Within r²SCAN, the (0 1 0) LaWB4 surface [Cmmm, #65] is found to have a vacuum work function of 2.39 eV.
The (107) surface of Ba3Ag4Ga4 [Immm] was studied in r²SCAN, where its vacuum work function equals 3.20 eV.
The (11-20) surface of Ti5Pt3 [P63/mcm] was studied in PBEsol, where its vacuum work function equals 3.63 eV.
The (101) surface of MgPd4Al3 [I4/mmm] was studied in r²SCAN, where its vacuum work function equals 4.04 eV.